Simulation summary

We ran HSE06 on TiGa₂ (I4₁/amd) and found that its near-Fermi-level density of states (DOS, window half-width ≈ 0.4 eV) is 0.296 states/eV per atom.
When Fe substituting for V in TaNb4VN6 (R3) (1 in 4) is calculated with MACE-MPA-0 (machine-learned potential), the ΔE_sub is 1.92 eV.
We ran LDA on a Na atom occupying a Ga lattice site in GaP (6.25% Na substitution) (remark: doubtful: the moment doesn't fit the electron count, so bands are partly filled on this k-mesh) and found that its total spin moment per cell is 0.852 μ_B and its maximum local spin moment is 0.055 μ_B.
When H substituting for F (site 1 of 3) in Na3ScF6 (P21/c) (1 in 24) is calculated with HSE06, the lattice parameter a is 5.599 angstrom, the lattice constant b is 5.812 angstrom, the length of lattice vector c is 9.834 angstrom, the average bond length at the dopant site (3 nearest neighbors) is 2.169 angstrom and the relative change in volume per atom is -0.023 %.
When the (112̄0) Ta₂CN surface (P6̄m2) (d_slab = 7.4 Å) is calculated with PET-OMAD-S (machine-learned potential), the specific surface energy is 2.88 J m⁻².
We ran PET-MAD-S 1.6 (machine-learned potential) on In₄Ga₂B₂As₇N (Cm) (intermediate defect pair) and found that its pairwise interaction energy ΔE_int (positive = repulsive) is -1.180 eV.
We ran r²SCAN+SOC on the (001) surface of TaNbC2 (I41/amd) (11.1 Å film) and found that its near-Fermi-level density of states (DOS, window half-width ≈ 0.2 eV) is 0.339 states/eV per atom.
We ran r2SCAN on Ca substituting for Mg in MgSnPAs (I212121) (1 in 10) and found that its lattice parameter a is 6.001 angstrom, its lattice constant b is 6.075 angstrom, its length of lattice vector c is 11.71 angstrom, its average bond length at the dopant site (4 nearest neighbors) is 2.794 angstrom and its relative change in volume per atom is 1.506 %.